- CaPt2AuO6 (space group Cmmm): r²SCAN shear modulus G 53.3 GPa, Young modulus 146 GPa, negative ratio of transverse to axial strain 0.37, calculated density 9.75 g/cc, bulk modulus 191 GPa, A^U 0.67
- triclinic C8H8AgN3O3 (space group P-1): r2SCAN+rVV10 shear modulus G 6.7 GPa, Young modulus 18.3 GPa, negative ratio of transverse to axial strain 0.36, calculated density 2.26 g/cc, bulk modulus 19.5 GPa, A^U 2.7